| crystal | symmetry | case | functional | N↑ − N↓ summed over all Al atoms [electrons] | N↑ − N↓ summed over all C atoms [electrons] | N↑ − N↓ summed over all N atoms [electrons] | N↑ − N↓ summed over all Zr atoms [electrons] |
|---|---|---|---|---|---|---|---|
| wurtzite AlN | P63mc | C on N's site next to Zr on Al's site, charge -1, spin 1/2, about Cs symmetry | DD-PBE0 on HSE06 geometries | 0.26 | 0.03 | 0.23 | 0.48 |